* amorphous InGaZnO4, In atom (neighbours O at 2.08, 2.12, 2.21 and 2.23 Å; nearest metal Zn at 2.84 Å; 1.8 Å from the defect) with the most spin in its sphere at an O vacancy (charge +1; the missing O was bonded to 3 In and 1 Zn; nearest metals In at 1.8 Å, Zn at 1.9 Å, In at 2.5 Å, In at 2.6 Å and Ga at 3.5 Å): HSE06 on r2SCAN geometries (remark: a learned potential made the glass; this form is never the stable one in HSE06) s-orbital spin population in the atom's PAW sphere 0.117 electrons, np↑ − np↓ within the atomic PAW sphere 0.097 electrons, atomic d spin population ρd within the PAW radius 0.010 electrons